We ran r²SCAN on Hg3Zn4Te7 (Cm) and found that its bulk modulus is 45 GPa. When Al$_{2}$Ga$_{4}$NSb$_{5}$ (No. 6) is calculated with MACE-MPA-0 (machine-learned potential), the heat of formation is -0.1 eV per atom. We ran HSE on TaCo2Al5 (I4/mmm) and found that its calculated band gap is 0.0 eV. We ran r²SCAN on Ca$_{5}$MnSe$_{6}$ (calcium manganese selenide) (No. 12) (remark: doubtful) and found that its hole effective mass m$_{h}$* harmonically averaged over directions is 1.196 m0. When C$_{2}$Cl$_{4}$N$_{3}$P (No. 63) ([001] axis strained uniaxially by -1%) is calculated with DD-r2SCANH, the calculated minimum direct band gap is 6.915 eV. We ran DD-r2SCANH on Li$_{7}$TaO$_{6}$ (lithium tantalum oxide) (No. 146) (+4.5% shear deformation between [11$\bar{2}$0] and [1$\bar{1}$00]) and found that its calculated band gap is 7.6 eV. We ran LDA on WTi$_{2}$Se$_{6}$ (tungsten titanium selenide) (No. 162) and found that its DOS near E$_{F}$ (about ±0.2 eV) is 0.927 states/eV per atom, its largest single-site spin moment (m$_{max}$) is 0.002 Bohr magnetons and its spin polarisation of the electronic states near the Fermi level is -11.31 %. When K$_{2}$MgPbI$_{6}$ (potassium magnesium lead iodide) (No. 225) is calculated with PET-OMAD-S (machine-learned potential), the lowest zone-centre optic mode frequency (negative when imaginary) is -43.26 cm⁻¹. When B$_{3}$In$_{4}$P$_{7}$ (No. 44) (pressurized to 3 GPa) is calculated with r²SCAN, the largest P–ligand distance in the first coordination shell is 2.101 Å and the volumetric change is -2.966 %. We ran GGA-PBEsol on AlAs$_{2}$In$_{4}$N$_{3}$ (No. 8) (keeping the In$_{4}$AlN$_{3}$P$_{2}$ lattice) and found that its DOS near E$_{F}$ (about ±0.2 eV) is 0.071 states/eV per atom. We ran GGA-PBEsol on cesium tetraiodozincate (No. 11) and found that its crystallographic density D$_{x}$ is 4.400 g/cm^3, its nearest-neighbor distance averaged over all atoms is 2.949 Å, its unit-cell parameter a is 7.697 Å, its length of lattice vector b is 8.113 Å, its c-axis lattice parameter is 10.77 Å and its conventional unit cell angle β is 109.7 degrees. We ran PET-OMat-S (machine-learned potential) on W$_{3}$Si$_{2}$ (tungsten silicide) (No. 127) and found that its volume per atom is 15 Å³ per atom. We ran r²SCAN on BaCaCdAs$_{2}$ (barium calcium cadmium arsenide) (No. 36) and found that its electron effective mass m* is 0.34 m0. We ran SCAN on Fe3Pd (Cmmm) and found that its DOS near E$_{F}$ (about ±0.2 eV) is 0.673 states/eV per atom, its average band velocity magnitude at E$_{F}$ is 4.217 10⁵ m/s, its spin polarisation of the electronic states near the Fermi level is -58.66 % and its largest single-site spin moment (m$_{max}$) is 2.928 Bohr magnetons. When ordered Cs$_{0.5}$K$_{2.5}$P (No. 156) is calculated with LDA, the calculated band gap is 0.2 eV. When delafossite CuInO2 (R-3m) (+3.38% shear strain between [0001] and [11-20]) is calculated with GGA-PBEsol, the electron effective mass m* is 0.50 m0. When intermetallic Al$_{2}$Ni (No. 62) is calculated with r²SCAN, the volume per atom is 13 Å³ per atom. We ran PET-OMat-S (machine-learned potential) on ScKSnS$_{4}$ (scandium potassium tin sulfide) (No. 74) and found that its volume per atom is 27 Å³ per atom. We ran r2SCAN+D3(BJ) on TiNbSn$_{2}$S$_{8}$ (titanium niobium tin sulfide) (No. 10) and found that its volume per atom is 22 Å³ per atom. When intermetallic Sc$_{4}$PdNi$_{3}$ (No. 166) (under biaxial strain of -2% in the (0001) plane) is calculated with MACE-MPA-0 (machine-learned potential), the volume per atom is 16 Å³ per atom. We ran rev-vdW-DF2 on lead sulfide (No. 186) (under biaxial strain of +2% in the (0001) plane) and found that its energy relative to the unstrained structure is 3.675 meV per atom and its ⟨σ$_{∥}$⟩ (tension positive) is 1.014 GPa. When Ti$_{2}$Zr$_{2}$O (titanium zirconium oxide) (No. 123) (keeping the Hf$_{2}$Zr$_{2}$O lattice) is calculated with BEEF-vdW, the bulk modulus is 85 GPa. We ran r2SCAN+rVV10 on GaBN2 (Aem2) and found that its electron effective mass m* is 0.51 m0. When Lu$_{2}$Br$_{5}$ (lutetium bromide) (No. 11) ([010] axis strained uniaxially by -3%) is calculated with rev-vdW-DF2 (remark: doubtful: the average over energy may be far from the value at the Fermi level itself, and can even change the other way), the DOS near E$_{F}$ (about ±0.4 eV) is 0.357 states/eV per atom. When HfTiVTe$_{6}$ (hafnium titanium vanadium telluride) (No. 156) (under biaxial strain of -0.8% in the (0001) plane) is calculated with LDA, the DOS near E$_{F}$ (about ±0.2 eV) is 0.562 states/eV per atom, the spin polarisation of the electronic states near the Fermi level is 39.24 % and the largest single-site spin moment (m$_{max}$) is 1.252 Bohr magnetons. We ran PET-OMat-S (machine-learned potential) on intermetallic Ir$_{4}$Ni$_{5}$Pt (No. 38) and found that its Hill shear modulus is 109.8 GPa, its aggregate Young's modulus Y (VRH) is 287.1 GPa, its ν (Hill average) is 0.307, its longitudinal wave velocity of the polycrystalline aggregate is 4.931 km s⁻¹, its speed of sound (shear waves, polycrystal) is 2.601 km s⁻¹ and its Debye temperature (elastic) is 369.5 K. We ran HSEsol+SOC on intermetallic Ru$_{3}$PtNiAl$_{5}$ (No. 99) (+1.5% shear deformation between [001] and [100]) and found that its DOS near E$_{F}$ (about ±0.2 eV) is 0.232 states/eV per atom. We ran r2SCAN+rVV10 on PtSn$_{2}$Nb$_{2}$S$_{10}$ (platinum tin niobium sulfide) (No. 164) (pressurized to 6 GPa) and found that its DOS near E$_{F}$ (about ±0.4 eV) is 0.250 states/eV per atom. When HfSTe$_{5}$Zr$_{2}$ (No. 8) (+1% biaxial strain in (001), no Poisson relaxation) is calculated with r2SCAN+D3(BJ), the nearest-neighbor distance averaged over all atoms is 2.773 Å, the distance from tellurium to the closest atom in its first coordination shell is 2.871 Å and the largest Te–ligand distance in the first coordination shell is 2.931 Å. We ran LAK on Al$_{3}$As$_{2}$InP$_{2}$ (No. 6) and found that its hole effective mass m$_{h}$* harmonically averaged over directions is 0.319 m0. When CaAgPb2 (P4/nmm) is calculated with HSE12, the volume per atom is 27 Å³ per atom. We ran r²SCAN on KAlTe$_{2}$ (potassium aluminum telluride) (No. 84) and found that its hole effective mass m$_{h}$* harmonically averaged over directions is 0.929 m0.